Calculations on In7P5As2 in R3m (+1.5% (0001) biaxial strain) with PBE yield a V/N of 27.9 Å³ per atom. Calculations on TaMoN2 in P3m1 with PET-OMat-S (machine-learned potential) (remark: without LO-TO splitting) yield an ω_max(Γ) of 650 cm-1.